Q: What does r²SCAN+rVV10 give for trigonal Dy2GeI2 [P-3m1]?
A: The electron mass (in the ab plane) is 0.23 m_e and the electron mass (along c) is 1.3 m_e.

Q: What does r2SCAN give for K2Al2O(OH)6 [Aea2]?
A: The electron mass (along b) is 0.48 m_e, the electron mass (along a) is 0.48 m_e and the electron mass (along c) is 0.49 m_e.

Q: What does r2SCAN give for monoclinic Ca2CeThN4 [P2/m]?
A: The electron mass (along b) is 5.2 m_e, the electron mass (at 3° from a) is 12 m_e and the electron mass (at 3° from the normal to the ab plane) is 17 m_e.

Task: estimate the r²SCAN+rVV10 result for monoclinic Cs3PaCl7 [Cm].
Answer: electron mass (at 12° from the normal to the ab plane) 49 m_e